Within r²SCAN, hexagonal CrTiSi in P-62m, No. 189 is found to have a hydrostatic bulk modulus of 154 GPa and a universal anisotropy of 0.42.

Within r²SCAN, cubic GaCoMnV in P-43m, No. 215 is found to have a hydrostatic bulk modulus of 84.1 GPa.

Within r2SCAN+rVV10, cubic IrK2Br6 in Fm-3m, No. 225 is found to have a hydrostatic bulk modulus of 21.1 GPa.

monoclinic Au4Ag2Sr3 in C2/m, No. 12 was studied in r²SCAN, where its hydrostatic bulk modulus equals 49.6 GPa and its universal anisotropy equals 0.60.